First-principles data

Compound, Symmetry, System, Theory, Incompressibility [GPa]
monoclinic In3Ga3P5As, Cm, 1 + 1 superlattice, GFN1-xTB (tight binding), 69